DFT results

CsAuTe (space group #51)
functional: HSE03+SOC
calculated E_g: 1.60 eV

Sc3IrRh2Sn3 (space group #189), (10-10) surface plane, slab thickness = 6.4 Å
functional: PBEsol
calculated E_g: 0.00 eV

Ta6Al7, (10-11) slab, t ≈ 13 Å, outermost Al atoms replaced with Ge
functional: HSE06
calculated E_g: 0.00 eV

Sc3Zn2Ga (space group #164)
functional: HSE12s
calculated E_g: 0.00 eV